DFT results

| Crystal | Space group | Case | Method | Seebeck coefficient (1e+18 cm⁻³ doping, 300 K) [uV/K] | Seebeck coefficient (1e+19 cm⁻³ doping, 300 K) [uV/K] | Seebeck coefficient (1e+20 cm⁻³ doping, 300 K) [uV/K] | Seebeck coefficient (1e+21 cm⁻³ doping, 300 K) [uV/K] |
|---|---|---|---|---|---|---|---|
| Sr3CaO4 | Cmmm | free holes | HSE06 with spin–orbit coupling | 667 | 470 | 285 | 148 |
| AgNb3O8 | Ibam | holes | HSE06 with spin–orbit coupling | 738 | 539 | 341 | 150 |